DFT results

compound  symmetry  system  method  substitutional energy [eV]
V6RhPt  Pm-3  Co substituting for Rh, site fraction 1/4  PET-OMat-S (machine-learned potential)  0.6